Computed values

As measured, NiF2 (P42/mnm) has a refractive index of 1.56. r2SCAN+U shifted to the HSE06 gap predicts that NiF2 (Pbcn) has a refractive index at long wavelengths of 1.56, an electronic permittivity of 2.44, a refractive index at 589 nm of 1.57, a birefringence at long wavelengths of 0.020, a birefringence at 589 nm of 0.021 and a Abbe number of 66.
r2SCAN+U shifted to the HSE06 gap predicts that CoMn₅(PO₄)₆ (P1) has a refractive index at 589 nm (at 28° from b) of 2.20, a refractive index at 589 nm (at 17° from c) of 2.35 and a refractive index at 589 nm (at 34° from a) of 2.45.
r2SCAN+rVV10 predicts that C18H30N8NiO10 (P-1) has a net magnetic moment of 0.03 μB/atom.
r²SCAN predicts that the lanthanum yttrium gold silicide LaYAu₂Si₂ (P-3m1) has a width of hyperbolic range of 0.00 eV and a mean interband ε2 from 800 to 2500 nm of 28.
r²SCAN predicts that KZnBr3·2H2O (P21/c) has a r2SCAN gap without the coupling of 4.43 eV.
r²SCAN gives the titanium germanide Ti₂Ge (P6₃/mmc) an electrons per atom (filled shells, Ti 3d) of 3.0, a band centre from the Fermi level (filled shells, Ti 3d) of -1.59 eV, an electrons per atom (filled shells, Ge 4s) of 1.4, a band centre from the Fermi level (filled shells, Ge 4s) of -9.42 eV, an electrons per atom (filled shells, Ge 4p) of 3.2 and a band centre from the Fermi level (filled shells, Ge 4p) of -3.39 eV.
r²SCAN predicts that Rh₂Cu intermetallic (P-3m1) has a mean Bader charge (Rh) of -0.09 e and a mean Bader charge (Cu) of 0.17 e.
r2SCAN+rVV10 shifted to the HSE06 gap gives barium diselenide (C2/c) a computed onset above band gap of 0.33 eV, an onset of direct absorption at 10 per μm of 2.24 eV, a direct absorption at 589 nm of 2.4 per μm and an efficiency of an ideal solar cell 0.5 μm thick by direct absorption of 19.1 %.